- aluminum nitride, complex of a Mg substitutional on Al and a Si substitutional on Al, charge 0, atom: N with 1 Si at 1.73 Å, 2 Al at 1.89 to 1.91 Å and 1 Mg at 2.07 Å, 1.7 Å from the defect: PBEsol ΔSCF on r2SCAN geometries (remark: such values missed their lab check) N 1s core-level shift relative to the perfect crystal 0.16 eV
- GaN(0001) with an overlayer of Al2O3, N atom (bonded to 4 Ga at 1.87 to 1.97 Å; 3.1 Å from the defect's centre; 1.7 Å into the GaN from the interface at the Ga face (0001) of GaN) at an N vacancy with added F (charge +2; 1.3 Å into the GaN from the interface at the Ga face (0001) of GaN) in a stack: r2SCAN ΔSCF on HSE06 geometries (remark: atoms' shifts narrowly missed their lab check; one small model of the interface; the glass has partly ordered) N 1s core-level shift (CLS) from the mean binding energy inside the GaN in the absence of the defect 0.89 eV
- bare (-111) surface of monoclinic ZrO2, N atom (bonded to 2 C and Zr; one of 2 alike) of intact adsorbed Zr(NEtMe)4, coverage 0.75 × 10¹⁴ cm⁻²: PBEsol ΔSCF on r2SCAN+rVV10 geometries (remark: not checked against measurements) N 1s core-electron binding energy shift ΔCEBE relative to N with 2 C and Zr as bonded neighbours in Zr(NEtMe)4 vapour -0.46 eV
- 0.5 ML O(3-fold hollow)/W(110)-(2×1), N atom (in C2H6N; bonded to 2 C, and to 2 W of the surface) of the adsorbed product of the step Hf(NMe2)4 → Hf(NMe2)3* + NMe2*, coverage 0.88 × 10¹⁴ cm⁻²: PBEsol ΔSCF on r2SCAN+rVV10 geometries (remark: not checked against measurements; the product may have lower forms) N 1s core-level shift relative to N bonded to 2 C and Hf in gas-phase Hf(NMe2)4 (adsorbate-free surface's work function added) 0.73 eV
- pseudomorphic Al0.25Ga0.75N/GaN(0001), N atom (bonded to 1 H at 1.01 Å and 3 Ga at 1.95 Å; bonded to the added H; 6.3 Å into the Al0.25Ga0.75N from the interface at the Ga face (0001) of GaN) at interstitial H (charge +1; 5.3 Å into the Al0.25Ga0.75N from the interface at the Ga face (0001) of GaN) in a stack: HSE06 ΔSCF (remark: atoms' shifts narrowly missed their lab check; one small model of the interface; the alloy is an ordered stand-in; includes this model's interface dipole) N 1s core-level shift (CLS) from the mean binding energy inside the GaN in the absence of the defect 1.16 eV
- α-cristobalite SiO2(101) with 4.9 Q³ silanols/nm², N atom (in C6H17N3Zr; bonded to 2 C and Zr; one of 2 alike) of the adsorbed product of the step O-Zr(NMe2)3* + O → O-Zr(NMe2)2(NMeCH2)* + OH (earlier: Zr(NMe2)4 binds at O-H and loses NMe2 as HNMe2), coverage 0.61 × 10¹⁴ cm⁻²: PBEsol ΔSCF on r2SCAN+rVV10 geometries (remark: not checked against measurements; the product may have lower forms) ΔE_b(N 1s) vs. gas-phase Zr[N(CH3)2]4 (N bonded to 2 C and Zr) -0.14 eV
- pristine GaN(10-10), N atom (bonded to 2 C and Ti; one of 2 alike) of intact adsorbed Ti(NMe2)4, coverage 1.01 × 10¹⁴ cm⁻²: PBEsol ΔSCF on r2SCAN+rVV10 geometries (remark: not checked against measurements; partly dissociated, with a bond stretched by over 18%) N 1s core-level shift (CLS) referenced to N bonded to 2 C and Ti in a free Ti(NMe2)4 molecule 0.40 eV
- adsorbate-free β-Si3N4(0001), N atom (bonded to 2 C and Ta, and to Si of the surface; N-C 1.49 to 1.50 Å, N-Ta 2.25 Å, N-surface Si 1.87 Å) of intact adsorbed Ta(NMe2)5, coverage 0.67 × 10¹⁴ cm⁻²: HSE06 ΔSCF on r2SCAN+rVV10 geometries (remark: not checked against measurements; the surface is metastable, as it has a lower form; at best metastable, as a reacted form is lower) ΔBE(N 1s) referenced to N with 2 C neighbors and one Ta neighbor in gaseous Ta(NMe2)5, 5-atom average 2.51 eV